Simulation summary

compound & space group & system & theory & remark & result \\
\hline
Cu2Li2TeO6 & C2/m, #12 & Na at the Li position, 1 in 8 & r2SCAN meta-GGA & - & net spin moment of the cell 0.000 μB; largest spin moment on one atom 0.657 μB \\
ScSb3Se4Te2 & Pm, #6 & 2D sheet, 2 layers & r²SCAN+D3(BJ) & doubtful & ionization potential 3.88 eV \\
RuW4V5(110) surface & P4/mmm, #123 & 8.6 Å film & DFT (PBEsol) & - & surface energy 3.20 J/m2 \\
ZnCa4O5 & I4, #79 & - & MS1 & - & calculated smallest direct gap 3.798 eV \\